First-principles data

At the DFT (PBEsol) level, Zr2HfGeO8 in I-4 shows a lattice constant a of 4.988 Å and a unit-cell parameter c of 10.41 Å.
Measurements on K3B2Ta3O12 (P-62m) find a band gap of 4.0 eV (tungsten bronze). According to B3LYP, hexagonal K$_3$B$_2$Ta$_3$O$_{12}$ in P$\bar{6}$2m, hexagonal has a calculated energy gap of 4.50 eV.
In experiments on bulk RuO2 (phase not stated), the band gap is 0 eV (metallic, no gap). According to DFT (PBEsol), tetragonal ruthenia(110) in I4$_1$/amd, tetragonal (4.0-Å-thick slab) has a calculated energy gap of 0.00 eV.
At the HSE06@PBE level, the (001) surface of BiPO4 in Cmcm (3.6 Å film) shows an IP of 8.13 eV.
At the DFT-LDA level, rutile hafnium(IV) oxide(001) (4.8-Å-thick slab) shows an IP of 4.98 eV.
According to SevenNet-l3i5 (machine-learned potential), monoclinic Mn$_2$SiGe in P2$_1$, monoclinic has a VRH shear modulus G of 64.68 GPa and a Hill-averaged Young's modulus of 170.2 GPa.
At the DFT (PBEsol) level, A15 triniobium germanide (remark: doubtful) shows a D(E) averaged from about 0.4 eV below to about 0.4 eV above E$_F$ of 1.032 states/eV per atom.
According to rev-vdW-DF2, a 2D sheet of tetragonal Ta$_2$Te in P4/nmm, tetragonal (2 monolayers) has a cleavage energy of 0.51 J m⁻².